Within vdW-DF-C09, Zn3Sc2Si in Fmmm is found to have a density of states within about 0.4 eV of the Fermi energy of 0.542 states/eV per atom.